PtSrBaGe (space group R3m, #160)
functional: DFT-HSE06
calculated bandgap: 0.0 eV

Nb₂As₃ (space group C2/m, #12)
functional: DFT-PBEsol
average volume per atom: 19 Å^3/atom

Co₃Mn (space group P6̄m2, #187)
functional: PET-OMat-S (machine-learned potential)
GH: 106.2 GPa
Young's modulus E in the Hill approximation: 210.4 GPa
stiffness matrix element C11: 235.7 GPa
stiffness matrix element C12: 23.62 GPa
stiffness matrix element C13: -31.87 GPa
stiffness matrix element C33: 232.1 GPa

Zr2Cu2GeSiSb2 (space group P-4m2), neutral Zr-on-Ge antisite, 32-atom cell
functional: DFT-PBEsol
DOS within ~0.4 eV of EF: 0.387 states/eV per atom